Computed values

We ran r2SCAN meta-GGA on Cd4K3F12 (Im-3, cubic) and found that its Cd 4d contribution to N(E_F) in states per eV per Cd atom is 0.40 and its F 2p contribution to N(E_F) in states per eV per F atom is 0.39.
We ran r2SCAN meta-GGA on Au2PdNiBa8 (P2/m, monoclinic) and found that its Ba 5d contribution to N(E_F) in states per eV per Ba atom is 0.54, its Ni 3d contribution to N(E_F) in states per eV per Ni atom is 0.11, its Pd 4d contribution to N(E_F) in states per eV per Pd atom is 0.038 and its Au 5d contribution to N(E_F) in states per eV per Au atom is 0.017.
We ran r2SCAN meta-GGA on Ga2CuPt8 (C2/m, monoclinic) and found that its Pt 5d contribution to N(E_F) in states per eV per Pt atom is 0.85, its Cu 3d contribution to N(E_F) in states per eV per Cu atom is 0.20, its Ga 4s contribution to N(E_F) in states per eV per Ga atom is 0.045 and its Ga 4p contribution to N(E_F) in states per eV per Ga atom is 0.18.
We ran r2SCAN meta-GGA on Ag4F3 (Amm2, orthorhombic) and found that its Ag 4d contribution to N(E_F) in states per eV per Ag atom is 0.22 and its F 2p contribution to N(E_F) in states per eV per F atom is 0.15.
When Ag3FeO4 (I-42m) is calculated with r2SCAN+U, the Ag 4d contribution to N(E_F) in states per eV per Ag atom is 0.46, the Fe 3d contribution to N(E_F) in states per eV per Fe atom is 0.22 and the O 2p contribution to N(E_F) in states per eV per O atom is 0.53.
When La4InN (Cmcm) is calculated with r2SCAN meta-GGA, the La 5d contribution to N(E_F) in states per eV per La atom is 0.88, the La 4f contribution to N(E_F) in states per eV per La atom is 0.085, the In 5s contribution to N(E_F) in states per eV per In atom is 0.007, the In 5p contribution to N(E_F) in states per eV per In atom is 0.19 and the N 2p contribution to N(E_F) in states per eV per N atom is 0.055.
We ran r2SCAN meta-GGA on AuPd4La (F-43m, cubic) and found that its La 5d contribution to N(E_F) in states per eV per La atom is 0.36, its La 4f contribution to N(E_F) in states per eV per La atom is 0.036, its Pd 4d contribution to N(E_F) in states per eV per Pd atom is 0.54 and its Au 5d contribution to N(E_F) in states per eV per Au atom is 0.066.
We ran r2SCAN meta-GGA on Pt2SrGeSb (P21/m, monoclinic) and found that its Sr 4d contribution to N(E_F) in states per eV per Sr atom is 0.36, its Pt 5d contribution to N(E_F) in states per eV per Pt atom is 0.29, its Ge 4s contribution to N(E_F) in states per eV per Ge atom is 0.047, its Ge 4p contribution to N(E_F) in states per eV per Ge atom is 0.35, its Sb 5s contribution to N(E_F) in states per eV per Sb atom is 0.032 and its Sb 5p contribution to N(E_F) in states per eV per Sb atom is 0.47.